HISS gives an O vacancy decorated with 2 F atoms in the interfacial region of orthorhombic Hf$_{0.5}$Zr$_{0.5}$O$_2$(100) on amorphous Al$_2$O$_3$ (0.0 Å into the a-Al$_2$O$_3$ from interface 1) (remark: one site in one model; the glass itself may hold the carrier; the same calculation in HSE06 missed its lab check) a CTL (0/-2) relative to the o-Hf$_{0.5}$Zr$_{0.5}$O$_2$ VBM of 6.20 eV.